Calculated properties

a 4-atom Mn cluster on β-Si3N4(10-10) with 4.5 NH2 and 4.5 NH per nm², lowest flat-lying form
functional: r²SCAN+rVV10
remark: the flat form isn't level
r$_{min}$(Mn-Mn) within the cluster: 2.55 Å
distance to the nearest surface N atom: 2.23 Å
cluster net charge from Bader analysis: 0.21 e
m$_s$ of the cluster (Hirshfeld, net): 7.9 μ_B
E$_{adh}$, frozen free-cluster reference (positive = bound): 2.68 eV

2-atom Mn cluster on the bare, p(2×2)-reconstructed Si(100) surface with buckled dimers, lowest-energy 2D structure, lying flat
functional: r²SCAN+rVV10
r$_{min}$(Mn-Mn) within the cluster: 2.85 Å
distance to the nearest surface Si atom: 2.42 Å
cluster net charge from Bader analysis: 1.04 e
m$_s$ of the cluster (Hirshfeld, net): 0.0 μ_B
E$_{adh}$, frozen free-cluster reference (positive = bound): 5.74 eV

cluster of 3 Mn atoms on freestanding single-layer MoS$_2$ with one S vacancy per 16 top-layer S sites, lowest-energy 2D structure, lying flat
functional: r²SCAN+rVV10
remark: the flat form isn't level
r$_{min}$(Mn-Mn) within the cluster: 2.46 Å
distance to the nearest surface S atom: 2.39 Å
cluster net charge from Bader analysis: 1.51 e
m$_s$ of the cluster (Hirshfeld, net): 3.3 μ_B
E$_{adh}$, frozen free-cluster reference (positive = bound): 5.62 eV

Mn6 cluster on Rh(111), lowest-energy 2D structure, lying flat
functional: PBEsol
r$_{min}$(Mn-Mn) within the cluster: 2.59 Å
distance to the nearest surface Rh atom: 2.44 Å
cluster net charge from Bader analysis: 2.42 e
m$_s$ of the cluster (Hirshfeld, net): 0.1 μ_B
E$_{adh}$, frozen free-cluster reference (positive = bound): 17.31 eV

cluster of 5 Mn atoms on the clean Ta termination of θ-TaN(0001), lowest-energy 2D structure, lying flat
functional: PBEsol
r$_{min}$(Mn-Mn) within the cluster: 2.25 Å
distance to the nearest surface Ta atom: 2.44 Å
cluster net charge from Bader analysis: -0.78 e
m$_s$ of the cluster (Hirshfeld, net): 12.9 μ_B
E$_{adh}$, frozen free-cluster reference (positive = bound): 14.09 eV

Mn_4 on Ru(0001) with every fcc hollow filled by H, most favorable stacked or standing-up configuration
functional: r²SCAN+rVV10
r$_{min}$(Mn-Mn) within the cluster: 2.57 Å
distance to the nearest surface H atom: 1.93 Å
cluster net charge from Bader analysis: 1.72 e
m$_s$ of the cluster (Hirshfeld, net): 1.0 μ_B
E$_{adh}$, frozen free-cluster reference (positive = bound): 6.84 eV